Computed values

Crystal	Symmetry	System	Method	Remark	Isotropic ¹⁷⁷Hf hyperfine coupling a [MHz]	Axial ¹⁷⁷Hf hyperfine coupling b (A∥ = a + 2b) [MHz]
o-hafnium oxide	Pca2_1	C–Ti complex (C_O–Ti_Hf), charge -1, spin 1/2, on the O site with 3 Hf at a mean 2.10 Å, about C1 symmetry, nucleus: Hf with 6 O at 2.03 to 2.29 Å and 1 C at 2.25 Å, 2.25 Å from the atom with the most spin	DD-PBE0 on HSE06 geometries	hardly checked against measurements for such a metal; this charge is never the stable one; the electron may be partly the host's own; the isotropic part lacks core polarization	-5.56	1.16